{"formula": "bare Ir(111) surface", "case": "N atom (in C8H20N2Si; bonded to H, C and Si, and to Ir of the surface) of reacted SiH2(NHtBu)2 (split into C8H20N2Si (on Ir) and 2 × H (on Ir)), surface coverage 0.63 nm⁻²", "xc": "r²SCAN+rVV10", "remark": "other products may be lower", "d(N–H) [Å]": 1.02, "d(N–C) [Å]": 1.51, "d(N–Si) [Å]": 1.82, "N–Ir bond length to the surface [Å]": 2.22, "perpendicular height above the outermost heavy atom of the adsorbate-free substrate [Å]": 2.3}
{"formula": "bare monoclinic-phase ZrO2 (-111) substrate", "case": "N atom (bonded to H, C and Si, and to Zr of the surface; donating an H bond to O) of intact adsorbed SiH2(NHtBu)2, surface coverage 0.75 nm⁻²", "xc": "r²SCAN+rVV10", "d(N–H) [Å]": 1.03, "d(N–C) [Å]": 1.49, "d(N–Si) [Å]": 1.85, "N–Zr bond length to the surface [Å]": 2.46, "H···acceptor distance of the hydrogen bond donated to O [Å]": 2.26, "perpendicular height above the outermost heavy atom of the adsorbate-free substrate [Å]": 1.2}